HSE predicts that the point defect Hf(Si) in alpha-Si3N4 in P31c, #159 (on the 6c site with 4 N neighbours at a mean 1.74 Å) has a dNN(Hf–N) at q = 0 of 1.98 Å, a Hf displacement from the ideal lattice site, charge state 0 of 0.13 Å, a dNN(Hf–N) at q = -1 of 1.99 Å, a Hf displacement from the ideal lattice site, charge state -1 of 0.28 Å, a dNN(Hf–N) at q = -2 of 2.02 Å and a Hf displacement from the ideal lattice site, charge state -2 of 0.24 Å.